Simulation summary

According to RPBE//r2SCAN+rVV10, the reaction Hf* + 4 F* + 2 Zn(C2H5)2(g) → Hf vacancy + HfF2(C2H5)2(g) + 2 ZnF(C2H5)(g) at a top Hf atom (originally bonded to 6 F) on (100)-oriented HfF4 surface (1.52 nm² cell) (remark: r2SCAN+rVV10 missed its lab check on which materials etch) has an overall reaction energy per removed atom of 3.07 eV.
According to ωB97M-V//r2SCAN+rVV10, the etch reaction AlF3(s) + HCOOH(g) → AlF2(HCOO)(g) + HF(g) of solid AlF3 (R-3c) (remark: only r2SCAN+rVV10 has a lab check's verdict) has an overall reaction energy per removed atom of 2.92 eV.
At the RPBE//r2SCAN+rVV10 level, the etch reaction HfF4(s) + CH3SH(g) → HfF3(SCH3)(g) + HF(g) of bulk HfF4 (C2/c) (remark: only r2SCAN+rVV10 has a lab check's verdict) shows an overall reaction energy per removed atom of 1.48 eV.
At the HSE06-D3(BJ)//r2SCAN+rVV10 level, the reaction Al* + 3 F* + 2 Hhfac(g) → Al vacancy + AlF(hfac)2(g) + 2 HF(g) at a top Al atom (originally bonded to 3 F and 3 O) on fluorinated α-Al2O3(0001), with 10.2 F per nm² (in a rebuilt form of the surface, 1.37 nm² cell) (remark: r2SCAN+rVV10 missed its lab check on which materials etch; the starting site has a lower form; the surface has many rebuilt forms, and lower ones may exist) shows an overall reaction energy per removed atom of 3.50 eV.
At the ωB97M-V//r2SCAN+rVV10 level, the etch reaction GaF3(s) + CH4(g) → GaF2(CH3)(g) + HF(g) of bulk GaF3 (R-3c) (remark: only r2SCAN+rVV10 has a lab check's verdict) shows an overall reaction energy per removed atom of 3.23 eV.
At the rev-vdW-DF2//r2SCAN+rVV10 level, the reaction Hf* + 4 Cl* + pyridine(g) → Hf vacancy + HfCl4(py)(g) (py = pyridine) at a top Hf atom (originally bonded to 4 O and 3 Cl) on HfO2(-111) (monoclinic, chlorinated surface, 9.2 Cl/nm²) (1.31 nm² cell) (remark: not checked against measurements; includes the strain of a crowded layer; may include a rearrangement of the surface) shows an overall reaction energy per removed atom of -0.14 eV.
At the HSE06-D3(BJ)//r2SCAN+rVV10 level, the etch reaction NiCl2(s) + 2 Hacac(g) → Ni(acac)2(g) + 2 HCl(g) of solid NiCl2 (R-3m) (remark: only r2SCAN+rVV10 has a lab check's verdict; another spin state is close in energy) shows an overall reaction energy per removed atom of 2.26 eV.